Computed values

Formula & Symmetry & System & experiment & Theory & Remark & EA [eV] \\
\hline
o-HfO2(100) & Pca2_1, No. 29 & 10.5 Å slab & HfO2 (phase not stated): electron affinity 2.5 eV & PBE & - & 2.81 \\
AlBNAs(010) & Cm, No. 8 & 6.6 Å slab & - & PBEsol & - & 4.08 \\
GaAlAs2(010) & Cm, No. 8 & 4.0 Å slab & - & HSE06@PBE & - & 3.45 \\
arsenopyrite (FeAsS) & - & (010) surface, 11.2 Å slab & - & PBEsol & doubtful & 4.75 \\
MoW3S8 & R3m, No. 160 & two-dimensional (2D) nanosheet, 1-layer & - & LDA & - & 4.27 \\
diaspore (HAlO2) & Pnma & (110) surface, 4.1 Å film & - & PBE+D4 & - & 2.60 \\
Na3Cl2Br & I4/mmm & (110) surface, 8.6 Å film & - & r²SCAN+D3(BJ) & - & 1.27 \\
YSc2InN4(100) & I-4m2, No. 119 & 4.6 Å slab & - & PBEsol & - & 2.63 \\